Calculated properties

the HgCu2GeSTe3 (010) surface in Cm, No. 8 (4.2 Å thin film) was studied in DFT-PBEsol, where its ionization energy equals 5.22 eV.
Within vdW-DF3-opt2, the Ga4BAs3Sb2 (11-20) surface in R3m, No. 160 (6.0 Å thin film) is found to have an ionization energy of 5.10 eV.
the Ag5F4Br (100) surface in I4/m, No. 87 (11.7 Å thin film) was studied in WC, where its ionization energy equals 5.39 eV.
Within PBEsol+D3(BJ), the ordered Mg0.5Zn0.5O (100) surface in P-4m2, No. 115 (14.6 Å thin film) is found to have an ionization energy of 5.55 eV.
Within WC, the Li2O (001) surface in Pnma, No. 62 (5.8 Å thin film) is found to have an ionization energy of 3.60 eV.
Within DFT-PBEsol, a neutral vacancy on the H sublattice (site 4 of 4) in a sheet of CuC3NH4I (40-atom host supercell) (remark: doubtful) is found to have an ionization energy of 4.51 eV.
the CdBeSe2 (100) surface in Pmn21, No. 31 (9.7 Å thin film) was studied in DFT-r2SCAN, where its ionization energy equals 6.14 eV.
A two-dimensional crystal of Mn2CdBr6 in C2/m, No. 12 (1 ML) was studied in TM, where its ionization energy equals 6.18 eV.
the In4CdP4Se (11-20) surface in R3m, No. 160 (4.2 Å thin film) was studied in HSE12, where its ionization energy equals 6.00 eV.
Within DFT-r2SCAN, the (11-20) surface of SnSi3CGe3 in R3m (7.6 Å film) is found to have an ionization energy of 4.89 eV.
Within DFT-HSE06, the Ag2BaSiS2Te2 (100) surface in C2, No. 5 (7.1 Å thin film) is found to have an ionization energy of 6.03 eV.
Within LAK, the TaLi2O3 (010) surface in C2/m, No. 12 (4.4 Å thin film) is found to have an ionization energy of 4.89 eV.